First-principles data

α-SnO in P4/nmm | r2SCAN+rVV10 | magnetization M 0.00 μ_B/atom
R-13B1 in P2₁, No. 4 | r2SCAN+rVV10 | magnetization M 0.00 μ_B/atom
TaRhTe₄ in Pmn2₁, No. 31 | r2SCAN+rVV10 | magnetization M 0.00 μ_B/atom
Al3PSe2S in Cm | r2SCAN+rVV10 | magnetization M 0.00 μ_B/atom